At the N12 level, LaIrSn3 (I4mm) (remark: without LO-TO splitting) shows a highest phonon wavenumber at q = 0 (without LO–TO splitting) of 224 cm⁻¹.
At the DFT (PBEsol) level, LaInF4 (C2/c) (remark: without LO-TO splitting) shows a highest phonon wavenumber at q = 0 (without LO–TO splitting) of 482 cm⁻¹.
According to r2SCAN+rVV10, Hf3Zr2SSe9 (P3m1) (remark: without LO-TO splitting) has a highest phonon wavenumber at q = 0 (without LO–TO splitting) of 303 cm⁻¹.
According to DFT (r2SCAN), ZnAs (Pbca) (at 8 GPa) (remark: without LO-TO splitting) has a highest phonon wavenumber at q = 0 (without LO–TO splitting) of 279 cm⁻¹.
According to DFT (PBEsol), Cd2Zn3O5 (I-4m2) (remark: without LO-TO splitting) has a highest phonon wavenumber at q = 0 (without LO–TO splitting) of 508 cm⁻¹.
At the hybrid DFT (HSE06) level, TiTaMo6 (Amm2) (remark: without LO-TO splitting) shows a highest phonon wavenumber at q = 0 (without LO–TO splitting) of 302 cm⁻¹.
According to hybrid DFT (HSE06), BaNi2Si (Pmmn) (remark: without LO-TO splitting) has a highest phonon wavenumber at q = 0 (without LO–TO splitting) of 368 cm⁻¹.
At the hybrid DFT (HSE06) level, CsRbBi2S4 (C2) (+2.4% shear, axes [100] and [010]) (remark: without LO-TO splitting) shows a highest phonon wavenumber at q = 0 (without LO–TO splitting) of 316 cm⁻¹.
At the SevenNet-0 (machine-learned potential) level, ScSnTe (P4/nmm) ((001) biaxial strain, ε = -0.5%) (remark: without LO-TO splitting) shows a highest phonon wavenumber at q = 0 (without LO–TO splitting) of 192 cm⁻¹.
At the DFT (PBEsol) level, Ti2Al (P-62m) (remark: without LO-TO splitting) shows a highest phonon wavenumber at q = 0 (without LO–TO splitting) of 375 cm⁻¹.
According to hybrid DFT (HSE06), WIr2Ni (P4/mmm) (remark: without LO-TO splitting) has a highest phonon wavenumber at q = 0 (without LO–TO splitting) of 210 cm⁻¹.
At the DFT (PBEsol) level, Zn3AsBr3 (Pm) (remark: without LO-TO splitting) shows a highest phonon wavenumber at q = 0 (without LO–TO splitting) of 297 cm⁻¹.
According to MACE-MPA-0 (machine-learned potential), Rb4AuCl3 (Cmmm) (remark: without LO-TO splitting) has a highest phonon wavenumber at q = 0 (without LO–TO splitting) of 125 cm⁻¹.
According to EAM (force field), AuCu7 (Fm-3m) (remark: without LO-TO splitting) has a highest phonon wavenumber at q = 0 (without LO–TO splitting) of 248 cm⁻¹.
According to hybrid DFT (HSE06), MoSi2-type Au2Al (I4/mmm) ((110) biaxial strain, ε = +1%) (remark: without LO-TO splitting) has a highest phonon wavenumber at q = 0 (without LO–TO splitting) of 215 cm⁻¹.
According to DFT (r2SCAN), PbMgSeTe (R3m) (remark: without LO-TO splitting) has a highest phonon wavenumber at q = 0 (without LO–TO splitting) of 201 cm⁻¹.
At the DFT (PBEsol) level, Cd3Hg2S5 (R3m) ([0001] axis strained uniaxially by -2%) (remark: without LO-TO splitting) shows a highest phonon wavenumber at q = 0 (without LO–TO splitting) of 295 cm⁻¹.
According to hybrid DFT (HSE06), La3Zn2Ga (Cmmm) (remark: without LO-TO splitting) has a highest phonon wavenumber at q = 0 (without LO–TO splitting) of 142 cm⁻¹.
At the DFT (PBEsol) level, In5Ga2P7 (I-4m2) (at the lattice parameters of In5Ga2As7) (remark: without LO-TO splitting) shows a highest phonon wavenumber at q = 0 (without LO–TO splitting) of 309 cm⁻¹.
At the DFT (PBEsol) level, Ba4Se3Te (I4/mmm) ([110] axis strained uniaxially by +1%) (remark: without LO-TO splitting) shows a highest phonon wavenumber at q = 0 (without LO–TO splitting) of 132 cm⁻¹.
According to DFT (PBEsol), Cs2MoOBr5 (I4mm) ((001) biaxial strain, ε = -3%) (remark: without LO-TO splitting) has a highest phonon wavenumber at q = 0 (without LO–TO splitting) of 954 cm⁻¹.
At the rVV10 level, MgVI4 (R-3m) ([11-20] axis strained uniaxially by +2.4%) (remark: without LO-TO splitting) shows a highest phonon wavenumber at q = 0 (without LO–TO splitting) of 263 cm⁻¹.
According to DFT (PBEsol), Mg2AgAlSe4 (I-42m) (+2.4% biaxial strain in the (001) plane, other dimensions held) (remark: without LO-TO splitting) has a highest phonon wavenumber at q = 0 (without LO–TO splitting) of 331 cm⁻¹.
According to DFT (r2SCAN), Pb4Bi (P-3m1) (remark: without LO-TO splitting) has a highest phonon wavenumber at q = 0 (without LO–TO splitting) of 57 cm⁻¹.
According to HSE12s, MgHfPtZn (F-43m) ((001) biaxial strain, ε = +1.5%) (remark: without LO-TO splitting) has a highest phonon wavenumber at q = 0 (without LO–TO splitting) of 276 cm⁻¹.
According to DFT (r2SCAN), Cd4Se3Te (R3m) (remark: without LO-TO splitting) has a highest phonon wavenumber at q = 0 (without LO–TO splitting) of 194 cm⁻¹.
According to DFT (r2SCAN), Sc2InAl2N5 (R3m) (remark: without LO-TO splitting) has a highest phonon wavenumber at q = 0 (without LO–TO splitting) of 728 cm⁻¹.
According to PET-OMat-S (machine-learned potential), L12 Ni3Ga (remark: without LO-TO splitting) has a highest phonon wavenumber at q = 0 (without LO–TO splitting) of 276 cm⁻¹.
At the MACE-MPA-0 (machine-learned potential) level, Ga4Al4P3As5 (Cm) (at the lattice parameters of In4Al4P3As5) (remark: without LO-TO splitting) shows a highest phonon wavenumber at q = 0 (without LO–TO splitting) of 354 cm⁻¹.
According to r2SCAN+D3(BJ), Hf2S3Te (P3m1) (remark: without LO-TO splitting) has a highest phonon wavenumber at q = 0 (without LO–TO splitting) of 320 cm⁻¹.
At the HSE06+D3 level, As2Se3 (P-3m1) (remark: without LO-TO splitting) shows a highest phonon wavenumber at q = 0 (without LO–TO splitting) of 270 cm⁻¹.
At the DFT (PBEsol) level, Ti4N (Cmmm) (remark: without LO-TO splitting) shows a highest phonon wavenumber at q = 0 (without LO–TO splitting) of 611 cm⁻¹.